1. HfTi3Sb2 in I4mm: r²SCAN electrons per atom (filled shells, Hf 5d) 3.3, band centre from the Fermi level (filled shells, Hf 5d) -2.40 eV, electrons per atom (filled shells, Ti 3d) 3.0, band centre from the Fermi level (filled shells, Ti 3d) -1.34 eV, electrons per atom (filled shells, Sb 5s) 1.5, band centre from the Fermi level (filled shells, Sb 5s) -10.61 eV
2. rhombohedral AuRhSe₂ in R-3m, no. 166: r²SCAN electrons per atom (filled shells, Au 5d) 9.6, band centre from the valence band top (filled shells, Au 5d) -3.24 eV, electrons per atom (filled shells, Rh 4d) 8.0, band centre from the valence band top (filled shells, Rh 4d) -2.63 eV, electrons per atom (filled shells, Se 4p) 4.4, band centre from the valence band top (filled shells, Se 4p) -3.76 eV
3. orthorhombic In₁₁Ni₆Y₅ in Cmmm, no. 65: r²SCAN electrons per atom (filled shells, Y 4d) 2.1, band centre from the Fermi level (filled shells, Y 4d) -2.39 eV, electrons per atom (filled shells, Ni 3d) 8.9, band centre from the Fermi level (filled shells, Ni 3d) -1.85 eV, electrons per atom (filled shells, In 5s) 1.1, band centre from the Fermi level (filled shells, In 5s) -6.16 eV
4. rhombohedral GePSc₂ in R-3m, no. 166: r²SCAN electrons per atom (filled shells, P 3p) 4.0, band centre from the Fermi level (filled shells, P 3p) -2.84 eV